Simulation summary

compound, symmetry, system, theory, remark, result
Si(111):H (one H atop each top-layer Si atom) at an added H coverage of 3.5 per nm², -, "reaction 1/2 H2(g) → H(surface), 1.15 nm² cell", r2SCAN+rVV10, "this method missed its lab check on metals; a rebuilt layer, which a real surface needn't reach", "ΔE_r averaged over coverage from 0 to this value 0.26 eV; incremental reaction energy, averaged from 1.7 per nm² up to this coverage 0.22 eV"
"reconstructed hydroxylated (0001) surface of hexagonal La2O3, carrying OH groups, following adsorption of 5.0 HCl per nm²", -, "removal of one surface atom as H2O(g), 1.20 nm² cell", r2SCAN+rVV10, "not checked against measurements; a rebuilt layer, which a real surface needn't reach; an upper bound", "ΔE_removal at the most favorable site found, with any ligands drawn from the surface 1.17 eV"
ferroelectric Pca2_1 Hf0.5Zr0.5O2(001) film sandwiched between W(110) electrodes under short-circuit conditions, -, "8 cation planes thick, ordered alloy, bcc W strained to fit the film, abrupt single-domain model, polarization counted from cubic fluorite, polarized from bottom to top, with one O moved from the film's outermost layer into the electrode at the bottom interface, one per 79 Å², neutral cell", r2SCAN+rVV10, not checked against measurements; the moved atom left the layer that it was put in; an unfinished lab check has two electrodes in the wrong order, ΔE for O transfer (film → electrode) 3.65 eV
monoclinic HfO2, -, iron interstitial (Fe_i), DD-RSH-CAM, a lower state may be missing; less sure for a partly filled d or f shell; the carriers may be the host's own; a charge may not be stable; this method missed its lab check, (4+/3+) CTL above the VBM 0.78 eV; (4+/3+) CTL below the CBM 6.00 eV
HCl(ads) on Cl-precovered Ir(111) with an Cl areal density of 7.8 × 10^14 cm⁻², -, 1.03 nm² cell, optB88-vdW//rev-vdW-DF2, the same calculation in rev-vdW-DF2 missed its lab check on clean surfaces; the search may have missed a lower arrangement of the layer, ΔE_ads (negative for stable adsorption) -0.26 eV
Si(110)-Cl surface, -, "neutral P atom on Si's site, 1.25 nm² cell", r2SCAN+rVV10, includes the strain of a crowded layer, "average length of the bonds to the host lattice formed by phosphorus in the topmost atomic plane 2.31 Å; average phosphorus–host bond length (phosphorus in the second atomic layer) 2.32 Å; d_mean of the P–host bonds, P in the 3rd atomic layer 2.34 Å; mean length of the P atom's bonds to the host (in the fourth atomic layer) 2.35 Å; average P–host bond length for P in the sixth atomic layer 2.35 Å; mean length of the P atom's bonds to the host (in the top atomic layer, without that site's Cl) 2.26 Å"
vacuum-separated Hf0.5Zr0.5O2 (111) slab containing 5 cation planes and constructed from the non-centrosymmetric orthorhombic structure (space group Pca2_1), -, "polar axis c, Hf and Zr in alternate planes, 1×2 cell, with 1 × (F⁻ added on the positive face and O replaced by F on the negative face) per 91 Å² cell", r2SCAN+rVV10, not checked against measurements, mean d(M–F_2c) at the P⁻ surface 2.18 Å; average Bader charge of 2-fold cation-coordinated fluorine at the negatively polarized surface -0.79 e; mean d(M–O_2c) at the P⁻ surface 1.99 Å; average Bader charge of 2-fold cation-coordinated oxygen at the negatively polarized surface -1.26 e; mean d(M–O_3c) at the P⁻ surface 2.15 Å; average Bader charge of 3-fold cation-coordinated oxygen at the negatively polarized surface -1.33 e
bond scission of adsorbed AlH3 that gives AlH2* and H* on rhodium (111), -, -, rev-vdW-DF2, this method missed its lab check, "transition-state energy relative to the adsorbed reactant 0.03 eV; apparent activation barrier, referenced to the gas-phase reactant -3.71 eV"
intermediate of the gas-phase ligand exchange Pt(CH3)2(cod) + AlH3 → PtH(CH3)(cod) + AlH2(CH3), -, "singlet, with both the old and the new bonds; cod: 1,5-cyclooctadiene", ωB97X-D3(BJ), -, Pt-C bond length (bond that breaks during the reaction) 2.45 Å; platinum-carbon bond order from Mayer analysis for the bond that the reaction breaks 0.38; Al-H bond length (bond that breaks during the reaction) 1.80 Å; aluminum-hydrogen bond order from Mayer analysis for the bond that the reaction breaks 0.42; d(Pt–H) for the bond formed by the reaction 1.72 Å; platinum-hydrogen bond order from Mayer analysis for the bond that the reaction forms 0.46
clean (2×4)-reconstructed (001) surface of InP with mixed dimers, -, "neutral Be atom on In's site, 2.77 nm² cell", rev-vdW-DF2//r2SCAN+rVV10, r2SCAN+rVV10 missed its lab check, "ΔE_seg(L6→L1, the top layer), negative for favourable segregation 0.81 eV; segregation energy from the sixth atomic layer to the second atomic layer (a fourfold site next to two cations) (negative if favourable) 0.24 eV; segregation energy from the sixth atomic layer to the second atomic layer (a threefold site next to one cation) (negative if favourable) 0.09 eV; layer-6-to-layer-4 segregation energy, negative values favour segregation -0.13 eV"
gas-phase dissociative electron attachment e⁻ + GaH(NMe2)2 → Ga(NMe2)2 + H⁻, -, -, r2SCAN-D4//ωB97X-D3(BJ), not checked against measurements, 0 K thermochemical threshold energy 2.66 eV
bare TiN(100), -, "(1-ethyl-1,4-cyclohexadiene)(ethylbenzene)ruthenium adsorbed, 1.16 nm² cell", r2SCAN+rVV10, "a lower, reacted state exists; crowded by its periodic images", nearest-neighbour distance from the molecule's H to surface Ti 2.38 Å; relative lengthening of the molecule's most elongated Ru-C bond upon adsorption 4 %; net Bader charge of the adsorbed molecule -0.11 e
AlN, P63mc, "germanium replacing aluminum at the prismatic stacking fault on the (11-20) plane, with a shift of 1/2[1-101], charge +1", DFT-r2SCAN, not checked against measurements, "ΔE_seg (site adjacent to the fault plane, nearest position, negative = segregation favored) 0.062 eV; segregation energy at the lowest-energy site near the fault (negative = bound) -0.078 eV"
ZrO2, Pca21, interstitial Mn, r2SCAN with HSE06 band edges, a lower state may be missing; the carriers may be the host's own; a charge may not be stable; a further charge may be stable, minimum stable charge q_min -3 e
bixbyite In2O3, Ia-3, "vacancy-titanium pair (Va_In–Ti_In), charge -1, spin 1/2, on the In site with 6 O at a mean 2.18 Å and the In site with 6 O at a mean 2.19 Å, about C1 symmetry, nucleus: O with 3 In at 2.11 to 2.12 Å, 3.04 Å from the atom with the most spin", DD-PBE0 on HSE06 geometries, this charge is never the stable one, isotropic ¹⁷O HFCC -9.27 MHz; ¹⁷O anisotropic HFCC A_aniso (A∥ = A_iso + 2A_aniso) -6.51 MHz; nuclear quadrupole coupling constant of ¹⁷O 3.20 MHz; ∫(ρ↑ − ρ↓) dV over the atom's Voronoi cell 0.037 electrons
"silanol-terminated SiO2 (α-cristobalite, (101) face) with 4.9 single ≡Si–OH sites per nm²", -, "surface O atom (bonded to H, and to F of the adsorbate; accepting an H bond from O, donating an H bond to O; 1.0 Å above the adsorbate-free surface's top heavy atom) beside reacted F2 (split into F (on Si) and FHO (with OH from the slab, with no bond to the surface)), coverage 0.61 per nm²", PBEsol ΔSCF on r2SCAN+rVV10 geometries, "its lab check passed, but had no case like this; other products may be lower; less sure, as electrons probably drifted into a level that the hole pulls down", "O 1s core-level binding energy (CLBE, from the surface's pre-adsorption vacuum level, aligned to one measured peak) 540.62 eV; O 1s core-level shift with respect to the substrate line 2.68 eV"
GaAs, F-43m, "periodically ordered alloy containing 1 B_Ga per 8 Ga lattice sites, neutral Ga7BAs8 cell of symmetry F-43m, in shear on (111) along [11-2], other stresses relaxed", DFT-r2SCAN, -, separation of the gallium–arsenic neighbours most extended by the load when sheared to 17.5% strain 2.553 Å; separation of the gallium–arsenic neighbours most extended by the load when sheared to 21% strain 2.575 Å; separation of the gallium–arsenic neighbours most extended by the load when sheared to 24.5% strain 2.602 Å; separation of the gallium–arsenic neighbours most extended by the load when sheared to 28% strain 2.637 Å; separation of the gallium–arsenic neighbours most extended by the load when sheared to 31.5% strain 2.674 Å; separation of the gallium–arsenic neighbours most extended by the load when sheared to 35% strain 2.712 Å
wurtzite AlN:O with 6.25% anion-site substitution and 2.08% of cation sites vacant for charge compensation, -, "(0001) film at -2% biaxial strain, Al47N45O3 cell", DFT-PBEsol, the same calculation in r2SCAN+rVV10 missed its lab check, "ε_∞ perpendicular to c 4.38; ε_∞,∥ 4.64"
"180° domain wall parallel to (10-10) in Al0.917Y0.083N (wurtzite, P6_3mc)", -, "the zigzag inversion boundary IDB*, one random arrangement of 216 sites", r2SCAN on r2SCAN+rVV10 geometries, not checked against measurements, domain wall formation energy per unit area 176 mJ/m²; mean energy barrier for one-step propagation of a planar domain wall 529 mJ/m²
wurtzite AlN with Ca on 4.17% of the cation sites and O on 4.17% of the anion sites, -, "stress-free, one quasi-random Al46Ca2N46O2 cell", DFT-PBEsol, -, clamped static relative permittivity perpendicular to the c axis 8.38; static relative permittivity ε_r along c at constant strain 10.20
gas-phase reaction YCl2(hmds) → YCl2 + hmds, -, hmds: bis(trimethylsilyl)amido, a collision-limit estimate on PBE0-D3(BJ), not checked against measurements, "log10(k∞,max/s⁻¹) at 200 °C -32.5; log10(k∞,max/s⁻¹) at 300 °C -23.1; log10(k∞,max/s⁻¹) at 400 °C -16.5"
amorphous Al2O3 surface bearing 7.2 OH groups per nm², -, "reaction O-H* + Ru(tmm)(CO)3 → O-Ru(CO)3(tmm·H)* (Ru(tmm)(CO)3 = tricarbonyl(trimethylenemethane)ruthenium) at a full inhibitor layer of bis(dimethylamino)dimethylsilane (bound by SiMe2(NMe2)2 + H* → SiC4H12N* + C2H7N; 1.8 per nm²), 1.11 nm² cell, gas at 10 Pa", transition-state theory on optB88-vdW//r2SCAN+rVV10, not checked against measurements; an unconfirmed saddle; one patch of a glass that a learned potential made; the slab has a lower form; with estimated vibrations, log10 of the forward rate constant from the adsorbed state (s⁻¹) at 250 °C -1.8
gas-phase ion-pair dissociation e⁻ + ZrOI → ZrI⁺ + O⁻ + e⁻, -, -, r2SCAN-D4//ωB97X-D3(BJ), not checked against measurements, 0 K thermochemical threshold energy 12.88 eV
"stepped 4H-SiC(0001) surface with bilayer steps, H-terminated except at the reaction site", -, "reaction SiH3Cl(g) → SiH3* + Cl* (dissociative adsorption; SiH3 goes to the C atom and Cl to the Si atom) at an atom of a step's edge and the lower terrace's nearest (bare C and bare Si), 2.62 nm² cell", r2SCAN+rVV10, -, change in the pre-reaction adsorption energy on including ZPE 0.01 eV; change in the product's energy relative to the separated reactants on including ZPE 0.11 eV